Calculated properties

1. Ca2Au3Ga4 [Cmce]: DFT-r2SCAN atomic volume 19.7 A^3/atom
2. Ta4Nb3Mo4 [C2/m, no. 12]: DFT-r2SCAN nearest-neighbour Nb–Mo distance 2.75 Å, nearest-neighbour Ta–Mo distance 2.76 Å
3. LiICl4 [P21/c]: r2SCAN+rVV10 shifted to the HSE06 gap direct absorption onset at α = 1 μm⁻¹ 3.43 eV, computed blueshift of the absorption onset from the bandgap 0.27 eV, direct absorption onset at α = 10 μm⁻¹ 3.88 eV, direct absorption coefficient at 589 nm 0.00 per μm, photovoltaic efficiency limit of a 0.5 μm film from direct optical transitions 1.5 %
4. LaY6In [P4/mmm, no. 123]: DFT-r2SCAN μ_0M_s 0.036 T, spin polarization ratio at the Fermi level 46 %
5. LiMgAuSn [F-43m, no. 216]: DFT-r2SCAN nearest-neighbour Li–Mg distance 2.87 Å, nearest-neighbour Li–Sn distance 2.87 Å, nearest-neighbour Mg–Au distance 2.87 Å
6. Sr2BiScO6 [Fm-3m]: r2SCAN+SOC valence-band spin splitting 0.00 meV, valence-band spin-splitting strength αv 0.00 eV Å, conduction-electron spin splitting 0.00 meV, spin-splitting parameter α of the conduction band 0.00 eV Å
7. Hf2Pt2GaBi [I-42d]: DFT-r2SCAN E above hull 9 meV/atom, cohesive energy (E_coh) 5.79 eV/atom, ρ 13.5 g/cc, DFT+SOC formation energy -0.896 eV/atom
8. Ca2TiO4 [P21/c, no. 14]: DFT-r2SCAN energy spacing of the two uppermost valence bands 0.00 eV
9. ordered YbIn1.5Ga0.5 [P3m1, no. 156]: DFT-r2SCAN unscreened Drude ħω_p 2.43 eV, smallest principal value of unscreened ħω_p 1.65 eV, lowest volume plasmon energy Ep 12.05 eV, solar-weighted absorptance of an optically thick sample 43 %, fraction of daylight transmitted by a 10-nm-thick film 10 %, bandwidth of hyperbolic dispersion 0.00 eV
10. V5Ge3 [I4/mcm, no. 140]: DFT-r2SCAN Ge–Ge nearest-neighbor distance 2.41 Å, V–V nearest-neighbor distance 2.41 Å, nearest-neighbour V–Ge distance 2.53 Å
11. CsNa4Cu3F12 [Im-3, no. 204]: DFT-r2SCAN log-log slope of magnetic moment versus volume 0.03, bulk modulus (K) 45.3 GPa
12. SrMg9Pt2 [I41/amd, no. 141]: DFT-r2SCAN DOS at EF with SOC 0.60 per eV per atom
13. AgGa [Pnma]: DFT-r2SCAN (remark: metallic, and in good metals electrons carry most of the heat) ratio of bulk to shear moduli (K/G) 3.25, longitudinal wave speed cL 3.78 km/s, transverse speed of sound 1.76 km/s, Debye velocity 1.99 km/s, Debye temperature TD 228 K, κL,min 0.60 W/m-K
14. CaTiMo(PO4)3 [R3c, no. 161]: r2SCAN+U ΔEf -2.77 eV/atom
15. KPb2IrO6 [Pnnm, no. 58]: DFT-r2SCAN ΔEf -1.16 eV/atom
16. Sc2Mg2Ag3Zn [P-4m2, no. 115]: DFT-r2SCAN abs. cross section per particle volume (small sphere in water, 400–700 nm) 28 μm²/μm³, abs. cross section per particle volume (small sphere in water, 700–1350 nm) 5.6 μm²/μm³
17. CoPtIrO6 [P-31c, no. 163]: r2SCAN+U partial DOS of Co 3d states at EF per eV and Co atom 0.059, partial DOS of Pt 5d states at EF per eV and Pt atom 0.24, partial DOS of Ir 5d states at EF per eV and Ir atom 0.22, partial DOS of O 2p states at EF per eV and O atom 0.14
18. dicerium tricarbide [I-43d, no. 220]: DFT-r2SCAN ΔEf -0.37 eV/atom; vs measured: formation enthalpy -42.2 kcal/mol (298 K)
19. K3PuSb2Se6 [C2/m, no. 12]: r2SCAN+rVV10 shifted to the HSE06 gap computed blueshift of the absorption onset from the bandgap 0.60 eV, direct absorption onset at α = 10 μm⁻¹ 2.95 eV, direct absorption coefficient at 589 nm 0.023 per μm, photovoltaic efficiency limit of a 0.5 μm film from direct optical transitions 10.5 %
20. TlCeSiS4 [P-1, no. 2]: r2SCAN+rVV10 absolute local spin moment on Ce including SOC 0.98 μ_B
21. CaEu2(BO3)2 [C2/m, no. 12]: DFT-r2SCAN μ_0M_s 1.19 T
22. Ca2Zn4GaAl3 [P-4m2, no. 115]: DFT-r2SCAN density of electronic states at εF 0.34 per eV per atom
23. Ag2PdCr2O6 [C2/m, no. 12]: r2SCAN+U hole effective mass along the a axis 2.0 m_e, hole effective mass along b 3.2 m_e, out-of-plane hole effective mass (⊥ ab) 7.6 m_e
24. BaLaRh2In4 [Amm2, no. 38]: DFT-r2SCAN spectral reflectance R(λ) at 450 nm 50 %, spectral reflectance R(λ) at 550 nm 50 %, spectral reflectance R(λ) at 633 nm 50 %, spectral reflectance R(λ) at 650 nm 49 %